* Sn solute at the Σ9 (114)[11̄0] STGB in bcc Mo, substitutional at Mo site, 2.37 solute atoms/nm²: LAK + Landauer transport (remark: the same calculation in r2SCAN missed its lab check on pure metals' clean boundaries; may not be converged) ΔγGB (specific resistance change from the clean GB) 0.029 fΩ m², AR 0.988 fΩ m², average electron reflection coefficient 53.9 %, area-normalized Landauer conductance 0.5456 ×10¹⁵ S/m²